| Compound | Case | Method | Remark | Result |
|---|---|---|---|---|
| Si(111) with one H on each top Si atom | etch step (*Si)SiCl3 + Cl(g) → *Si• + SiCl4(g) (Cl• breaking the last Si-Si back bond; once the site has reacted with 2 HCl), surface unit cell of 1.15 nm² | r²SCAN+rVV10 | without the halogen atom's spin-orbit coupling | ZPE correction to the adsorption energy before reaction 0.01 eV; ZPE(separated products) − ZPE(separated reactants) 0.01 eV |
| α-cristobalite SiO2(101) surface with a single-silanol density of 4.9 nm⁻² | reaction O-Hf(NEtMe)3* + NH3 → O-Hf(NH2)(NEtMe)2* + HNEtMe (co-reactant's ligand exchange; following O-H* + Hf(NEtMe)4 → O-Hf(NEtMe)3* + HNEtMe; the grafted Hf is bonded to one O and one OH of the surface), surface cell area 1.63 nm² | r²SCAN+rVV10 | - | ZPE correction to the adsorption energy of the unreacted adsorbed state 0.09 eV |
| a-HfO2, surface OH number density = 6.7 per nm² | etch step *Hf + *OH + HF(g) → *Hf-F + H2O(g) (HF turning OH into H2O), surface unit cell of 1.19 nm² | r²SCAN+rVV10 | one patch of a glass that a learned potential made | ZPE correction to the adsorption energy before reaction 0.05 eV |
| Ge(100)-(2×1), with one Cl on each dimer atom | etch step (*Ge)2(*GeCl)GeCl + H(g) → (*Ge)2GeHCl + *GeCl• (H• breaking the Ge-Ge dimer bond), 1.28 nm² cell | r²SCAN+rVV10 | the radical is already chemically bound | ZPE correction to the adsorption energy before reaction 0.1 eV |
| a-Al2O3 surface, no adsorbates | ligand transfer O* + SF4 → O-SF3* + F*, which hands F to a top Al atom (originally bonded to 3 O), surface unit cell of 1.11 nm² | r²SCAN+rVV10 | a ligand has nearly transferred in the adsorbed state; one patch of a glass that a learned potential made | ZPE correction to the adsorption energy before reaction 0.03 eV |